Q: What does GGA-PBE give for ZrSi$_2$O$_6$ in No. 5 (+1% uniaxial strain parallel to [100])?
A: The lattice parameter a is 10.08 Å, the lattice parameter b is 4.996 Å, the c-axis lattice parameter is 5.866 Å, the density ρ is 2.737 g/cc, the mean nearest-neighbor separation is 1.670 Å and the minimum first-shell coordination distance d$_{min}$ of Si is 1.630 Å.

Task: estimate the GGA-PBE result for InGaZnO4 in R3m (+2.4% uniaxial strain along [11-20]).
Answer: lattice parameter a 3.357 Å, c-axis lattice parameter 25.97 Å, density ρ 6.071 g/cc, mean nearest-neighbor separation 2.009 Å, minimum first-shell coordination distance d$_{min}$ of In 2.201 Å and longest In–neighbour distance in the first coordination sphere 2.241 Å
In the lab, InGaZnO4 (R-3m) shows a density of 6.1 g/cm³ (single crystal, epitaxial film, X-ray reflectivity).

Q: What does GGA-PBE give for Sn$_2$GeC in No. 156?
A: The mean carrier speed at the Fermi energy is 4.024 10⁵ m/s.

Q: What does SevenNet-l3i5 (machine-learned potential) give for SrPbTi$_2$O$_6$ in No. 25 (+1.2% uniaxial strain parallel to [010])?
A: The strain energy per atom is 0.717 meV atom⁻¹ and the uniaxial stress (+ tensile, − compressive) is 1.377 GPa.

Task: estimate the RPBE result for a 2D form of LaOBiS$_2$ (+2% in-plane biaxial strain).
Answer: E$_{vac}$ − E$_{CBM}$ 4.37 eV

Q: What does WC give for Fe$_2$Ni in No. 139 (initially I4/mmm)?
A: The DOS within ~0.2 eV of E$_F$ is 0.765 states/eV per atom, the mean carrier speed at the Fermi energy is 3.737 10⁵ m/s, the degree of spin polarisation around E$_F$ is -34.24 % and the largest atomic spin magnetic moment is 2.513 Bohr magnetons.

Task: estimate the r²SCAN result for CdSiN$_2$ in No. 187.
Answer: formation energy 0.67 eV per atom

Q: What does r²SCAN give for Ba$_2$OsAlSe$_6$ in No. 225?
A: The atomic volume is 25.2 Å³ per atom.